compound  symmetry  method  magnetic moment per atom [Bohr magnetons per atom]
tetragonal PdRuNi2  P4/mmm  DFT-r2SCAN  0.00